compound; method; Si-C bond length in the transition state (breaking bond) [angstrom]; imaginary frequency of the transition state (magnitude, rigid slab) [cm-1]; q_ads(TS), net Bader charge [e]; E_ZPE(TS) − E_ZPE(IS) [eV]
Si(CH3)2(OC(CH3)(CHC(CH3)(O)))* dissociation to CH3* + Si(CH3)(OC(CH3)(CHC(CH3)(O)))* on the (111) facet of copper; rev-vdW-DF2; 2.78; 121; -0.10; -0.08
bond scission in cyclo[CH(SiCl2)CHCHCHCH]* giving (Cp)* and SiCl2* on the Si-terminated (210) facet of HfSi (cell edges b < c < a); rev-vdW-DF2; 2.96; 46; -1.12; -0.03